First-principles data

compound & space group & case & theory & remark & result \\
\hline
Ni$_{3}$Cu & R-3m & - & HSEsol & - & electronic density of states near the Fermi level (within about 0.4 eV) 0.242 states/eV per atom; degree of spin polarisation around E$_{F}$ -8.95 %; highest spin magnetic moment among all atomic sites 1.032 μ_B \\
PdAu3 & Imm2 & - & DFT (PBEsol) & - & electronic density of states near the Fermi level (within about 0.4 eV) 0.371 states/eV per atom; maximum zone-centre vibrational frequency of the computational cell 176.1 cm⁻¹; ΔH$_{mix}$ from the P63/mmc end members Pd and Au -63.07 meV atom⁻¹ \\
ScZr$_{4}$ & I4/m & - & DFT (r2SCAN) & - & electronic density of states near the Fermi level (within about 0.4 eV) 1.381 states/eV per atom \\
ordered Hf$_{0.5}$Ti$_{1.5}$TaN$_{3}$ & P-6m2 & - & HISS & - & electronic density of states near the Fermi level (within about 0.4 eV) 0.265 states/eV per atom \\
Sn$_{5}$Ge$_{4}$Pb$_{3}$ & P3m1 & - & WC & - & electronic density of states near the Fermi level (within about 0.4 eV) 0.212 states/eV per atom \\
AlGa$_{2}$PSb$_{2}$ & Cm & - & optB88-vdW & - & electronic density of states near the Fermi level (within about 0.4 eV) 0.064 states/eV per atom \\
Ti$_{2}$Co$_{3}$NiAl$_{6}$ & I4mm & under 1.5 GPa & OFR2 & - & electronic density of states near the Fermi level (within about 0.4 eV) 0.605 states/eV per atom \\
V$_{2}$CrS$_{6}$ & P-31m & - & r2SCAN+SOC & - & electronic density of states near the Fermi level (within about 0.4 eV) 0.487 states/eV per atom; highest spin magnetic moment among all atomic sites 2.743 μ_B; largest orbital moment magnitude on any atom 0.022 μ_B \\
V$_{10}$NiPt & P-1 & - & DFT (PBEsol) & - & electronic density of states near the Fermi level (within about 0.4 eV) 0.981 states/eV per atom; G$_{Hill}$ 75.82 GPa; E$_{VRH}$ 203.7 GPa; maximum zone-centre vibrational frequency of the computational cell 334.2 cm⁻¹; VRH Poisson's ratio 0.343; polycrystalline P-wave velocity 6.216 km/s \\
LaAgPt2Al2 & Cccm & - & hybrid DFT (HSE06) & doubtful & electronic density of states near the Fermi level (within about 0.4 eV) 0.430 states/eV per atom \\
TiNi$_{4}$Ga & C2/m & - & DFT-LDA & doubtful: the average over energy may be far from the value at the Fermi level itself, and can even change the other way & electronic density of states near the Fermi level (within about 0.4 eV) 0.695 states/eV per atom \\
ordered Hf$_{1.5}$Ti$_{1.5}$MoGa$_{2}$ & C2/m & - & optB88-vdW & - & electronic density of states near the Fermi level (within about 0.4 eV) 0.544 states/eV per atom \\
Cs$_{2}$CoCl$_{4}$F$_{2}$ & I4/mmm & - & LDA+U & - & electronic density of states near the Fermi level (within about 0.4 eV) 0.481 states/eV per atom; degree of spin polarisation around E$_{F}$ 36.01 %; highest spin magnetic moment among all atomic sites 2.801 μ_B \\
Ta2VCN2 & Ama2 & - & AM05 & - & electronic density of states near the Fermi level (within about 0.4 eV) 0.301 states/eV per atom \\
CoCu$_{4}$ & C2/m & - & MS-B86bl & - & electronic density of states near the Fermi level (within about 0.4 eV) 0.423 states/eV per atom; degree of spin polarisation around E$_{F}$ -30.97 %; highest spin magnetic moment among all atomic sites 1.803 μ_B \\
TaGe & Cmmm & - & hybrid DFT (HSE06) & - & electronic density of states near the Fermi level (within about 0.4 eV) 0.509 states/eV per atom \\
Mg8Cu2AlZn & P422 & +1% uniaxial strain along [001], other dimensions held & hybrid DFT (HSE06) & - & electronic density of states near the Fermi level (within about 0.4 eV) 0.316 states/eV per atom \\
ordered Ga$_{2.5}$Al$_{0.5}$N$_{2}$P & P3m1 & - & DFT (PBEsol) & - & electronic density of states near the Fermi level (within about 0.4 eV) 0.072 states/eV per atom; G$_{Hill}$ 68.34 GPa; E$_{VRH}$ 175.1 GPa; elastic stiffness constant C$_{11}$ 224.4 GPa; elastic stiffness constant C$_{12}$ 88.11 GPa; elastic stiffness constant C$_{13}$ 76.70 GPa \\
Fe$_{4}$PdPt$_{3}$ & C222 & - & DFT (r2SCAN) & - & electronic density of states near the Fermi level (within about 0.4 eV) 0.701 states/eV per atom; degree of spin polarisation around E$_{F}$ -63.04 %; maximum zone-centre vibrational frequency of the computational cell 226.0 cm⁻¹; highest spin magnetic moment among all atomic sites 3.278 μ_B; energy of mixing ΔE$_{mix}$ (reference states: FePt and FePd, both in space group I41/amd) -10.38 meV atom⁻¹ \\
HfScAu8Zn2 & P-1 & at 4.5 GPa & r2SCAN+SOC & - & electronic density of states near the Fermi level (within about 0.4 eV) 0.319 states/eV per atom \\
Zr6Ta3Ir2Rh & Cmmm & - & DFT (r2SCAN) & - & electronic density of states near the Fermi level (within about 0.4 eV) 0.837 states/eV per atom; maximum zone-centre vibrational frequency of the computational cell 214.6 cm⁻¹; energy of mixing ΔE$_{mix}$ (reference states: Zr$_{2}$TaRh and Zr$_{2}$TaIr, both in space group P4/mmm) -5.093 meV atom⁻¹ \\
CrAu$_{3}$ & Pm-3m & - & WC & - & electronic density of states near the Fermi level (within about 0.4 eV) 0.504 states/eV per atom; degree of spin polarisation around E$_{F}$ 19.85 %; highest spin magnetic moment among all atomic sites 3.704 μ_B \\
YZr$_{4}$O$_{9}$ & P1 & under 2.5 GPa & DFT (PBEsol) & - & electronic density of states near the Fermi level (within about 0.4 eV) 0.289 states/eV per atom \\
AlAg & Pmmn & - & BEEF-vdW & - & electronic density of states near the Fermi level (within about 0.4 eV) 0.280 states/eV per atom \\
LaAu$_{2}$Zn$_{2}$ & Fmmm & - & OFR2 & - & electronic density of states near the Fermi level (within about 0.4 eV) 0.575 states/eV per atom \\
HfZrVN$_{3}$ & P6$_{3}$mc & - & DFT (PBEsol) & - & electronic density of states near the Fermi level (within about 0.4 eV) 0.344 states/eV per atom; G$_{Hill}$ 153.8 GPa; E$_{VRH}$ 390.2 GPa; elastic stiffness constant C$_{11}$ 506.6 GPa; elastic stiffness constant C$_{12}$ 148.5 GPa; elastic stiffness constant C$_{13}$ 165.4 GPa \\
FePtNi$_{2}$N & P4/mmm & - & hybrid DFT (HSE06) & not the ground state & electronic density of states near the Fermi level (within about 0.4 eV) 0.248 states/eV per atom; degree of spin polarisation around E$_{F}$ -26.87 %; highest spin magnetic moment among all atomic sites 3.236 μ_B \\
CoNiCu$_{10}$ & C2/m & - & r2SCAN+rVV10 & - & electronic density of states near the Fermi level (within about 0.4 eV) 0.411 states/eV per atom; degree of spin polarisation around E$_{F}$ -13.12 %; highest spin magnetic moment among all atomic sites 1.890 μ_B; energy of mixing ΔE$_{mix}$ (reference states: NiCu$_{5}$ and CoCu$_{5}$, both in space group C2/m) -1.140 meV atom⁻¹ \\
Hf2TeSe3 & Cm & - & DFT (PBEsol) & - & electronic density of states near the Fermi level (within about 0.4 eV) 0.161 states/eV per atom \\
WZrC$_{2}$ & P-6 & using the WTiC$_{2}$ cell parameters & MS-PBEl & - & electronic density of states near the Fermi level (within about 0.4 eV) 0.505 states/eV per atom \\
Sr$_{3}$Zn & P4/mmm & - & DFT (r2SCAN) & - & electronic density of states near the Fermi level (within about 0.4 eV) 0.960 states/eV per atom \\
Y$_{6}$CoO$_{12}$ & R-3 & using the Sc$_{6}$CoO$_{12}$ cell parameters & optB88-vdW & - & electronic density of states near the Fermi level (within about 0.4 eV) 0.484 states/eV per atom; degree of spin polarisation around E$_{F}$ -52.74 %; highest spin magnetic moment among all atomic sites 1.311 μ_B \\